Ba2Pd3AuSn4 (#115), neutral Au_Pd (4-fold site), 30-site supercell / GGA-PBEsol / mean density of states in a window of roughly ±0.4 eV centred on E_F 0.516 states/eV per atom
Au4Ag2LiCd2 (#8) / r²SCAN+D4+SOC / mean density of states in a window of roughly ±0.4 eV centred on E_F 0.264 states/eV per atom
BaCu3S3 (#148), I_S, 1 out of 12 / HSE06 hybrid DFT (remark: doubtful: the average over energy may be far from the value at the Fermi level itself, and can even change the other way) / mean density of states in a window of roughly ±0.4 eV centred on E_F 0.397 states/eV per atom
PtSSe (P-3m1), In substituting for Pt, 1 in 8 / DFT-LDA / mean density of states in a window of roughly ±0.4 eV centred on E_F 0.238 states/eV per atom
Ti5Pd (#65), W_Ti (site 3 of 3), x_W = 5% / DFT-LDA / mean density of states in a window of roughly ±0.4 eV centred on E_F 1.387 states/eV per atom
CoCuIn3 (#156), Sn_In (next to 3 Co and 3 Cu), 1 out of 18 / r2SCAN meta-GGA / mean density of states in a window of roughly ±0.4 eV centred on E_F 0.387 states/eV per atom
Y4RuPt3 (#123), La_Y (14-fold site), 1 out of 16 / HSE06 hybrid DFT / mean density of states in a window of roughly ±0.4 eV centred on E_F 0.361 states/eV per atom
Fe4RhNi3 (Pmma), neutral Ni vacancy (site 2 of 3), 32-atom cell / r2SCAN meta-GGA / mean density of states in a window of roughly ±0.4 eV centred on E_F 0.725 states/eV per atom / spin polarisation in the vicinity of the Fermi level -60.60 % / net spin magnetization integrated over the cell 59.11 μ_B / maximum local spin moment 3.184 μ_B
Sr3GaO (#221), neutral N_i, 40-site supercell / HSE06 hybrid DFT / mean density of states in a window of roughly ±0.4 eV centred on E_F 0.523 states/eV per atom
SnGe5Si8 (#160) / vdW-DF2 / mean density of states in a window of roughly ±0.4 eV centred on E_F 0.094 states/eV per atom
SnZnCrSe4 (Imma) / r2SCAN meta-GGA / mean density of states in a window of roughly ±0.4 eV centred on E_F 0.334 states/eV per atom / spin polarisation in the vicinity of the Fermi level 29.85 % / maximum local spin moment 3.186 μ_B
CmPt2 (Fd-3m) / r2SCAN meta-GGA / mean density of states in a window of roughly ±0.4 eV centred on E_F 0.495 states/eV per atom / spin polarisation in the vicinity of the Fermi level 4.58 % / maximum local spin moment 6.596 μ_B
NbW3S6Se2 (#187) / r2SCAN meta-GGA / mean density of states in a window of roughly ±0.4 eV centred on E_F 0.211 states/eV per atom
IrCo (#160), Ru_Co (site 4 of 4), x_Ru = 25% / DFT-LDA (remark: not the ground state) / mean density of states in a window of roughly ±0.4 eV centred on E_F 1.205 states/eV per atom / spin polarisation in the vicinity of the Fermi level -17.95 % / net spin magnetization integrated over the cell 4.428 μ_B / maximum local spin moment 1.522 μ_B
Ba3MgCd3Au4 (#8) / GGA-PBEsol / mean density of states in a window of roughly ±0.4 eV centred on E_F 0.520 states/eV per atom / mixing enthalpy with respect to Immm Ba3Mg4Au4 and Immm Ba3Cd4Au4 -5.846 meV/atom
Fe2CoAl4 (#139), neutral V_Co, 28-site supercell / HSE06 hybrid DFT (remark: doubtful: the average over energy may be far from the value at the Fermi level itself, and can even change the other way) / mean density of states in a window of roughly ±0.4 eV centred on E_F 0.295 states/eV per atom